1. one Nb atom on free-standing graphene with a divacancy whose 4 rim atoms each carry one H: HSE06+rVV10 on r²SCAN+rVV10 geometries (remark: not checked against measurements; a trap on the path costs more to leave; leaving the opening costs more) activation energy for penetration of the sheet from the site where it lands 1.28 eV
2. one Pt atom on free-standing pristine monolayer 1H-MoSe2: rev-vdW-DF2 on r²SCAN+rVV10 geometries (remark: not checked against measurements; the top is a crossing of two electronic states; assumes that the spin changes freely) activation energy for penetration of the sheet from the site where it lands 2.38 eV
3. Ni adatom on freestanding 1H-MoS2 (monolayer, ε = 6% biaxial tension) with one S vacancy on each side, nearest to each other: rev-vdW-DF2 on r²SCAN+rVV10 geometries (remark: not checked against measurements; the saddle is unconfirmed; a lower path may be missing; leaving the opening costs more; this method shows no barrier at that structure) activation energy for penetration of the sheet from the site where it lands -0.03 eV
4. one Fe atom on free-standing monolayer 1T-HfS2 with two S vacancies, one in each face and as close as they can be: rev-vdW-DF2 on r²SCAN+rVV10 geometries (remark: not checked against measurements; assumes that the spin changes freely) activation energy for penetration of the sheet from the site where it lands 1.54 eV
5. Mo atom adsorbed on divacancy-defective free-standing graphene: r²SCAN+rVV10 (remark: not checked against measurements; leaving the opening costs more) activation energy for penetration of the sheet from the site where it lands 1.75 eV
6. single Cu adatom on suspended graphene with a Stone–Wales (55-77) defect: r²SCAN+rVV10 (remark: not checked against measurements) activation energy for penetration of the sheet from the site where it lands 4.32 eV
7. one Al atom on free-standing pristine monolayer h-BN, at 6% biaxial tension: RPBE on r²SCAN+rVV10 geometries (remark: not checked against measurements) activation energy for penetration of the sheet from the site where it lands 2.94 eV
8. one Re atom on a free-standing 1H-MoS2 monolayer with an S tetravacancy, two adjacent sites vacant in both the top and bottom faces: rev-vdW-DF2 on r²SCAN+rVV10 geometries (remark: not checked against measurements; a trap on the path costs more to leave; leaving the opening costs more) activation energy for penetration of the sheet from the site where it lands 1.50 eV
9. one Ag atom on free-standing pristine monolayer 1T-ZrS2: rev-vdW-DF2 on r²SCAN+rVV10 geometries (remark: not checked against measurements; may not be converged) activation energy for penetration of the sheet from the site where it lands 2.68 eV
10. one In atom on free-standing monolayer h-BN with a four-atom hole (one N and its three neighbours) whose 6 rim atoms are replaced by O: r²SCAN+rVV10 (remark: not checked against measurements) activation energy for penetration of the sheet from the site where it lands 0.85 eV
11. one Br atom on free-standing monolayer h-BN with a single N vacancy, the relaxed defect's two sides differ, and one is called the upper: r²SCAN+rVV10 (remark: r2SCAN+rVV10 missed the one such barrier measured; the atom probably desorbs more easily than it passes; assumes that the spin changes freely) barrier to pass through the sheet from where it lands (from above) 6.54 eV, barrier to pass through the sheet from where it lands (from below) 6.54 eV
12. lone indium atom on a free-standing one-layer 1H-WSe2 membrane with a top-side Se vacancy dimer: HSE06+rVV10 on r²SCAN+rVV10 geometries (remark: not checked against measurements) top-to-bottom penetration barrier (Eb) from the as-landed adsorbed state 4.70 eV, penetration barrier from below, relative to the landing site 3.85 eV